Calculated properties

At the level of a mean-field microkinetic model on optB88-vdW//rev-vdW-DF2 (worse than guessing on published processes), AB-type thermal ALD of Rh on Rh(211) (A = Rh(EtCp)(chd), B = H₂) (doses: 10 Pa for 2 s then 100 Pa for 10 s, with 5 s purges, chd: 1,3-cyclohexadiene) (remark: this model missed its lab check; every site acts as a step edge in the model; the precursor already loosens a ligand as it lands; the model has no sink for the precursor's carbon, so any that stays limits growth; no growth of Rh; that may be false, as this functional puts deposition too far uphill) shows a net Rh growth per cycle (100 °C) of 0.016 atoms/nm².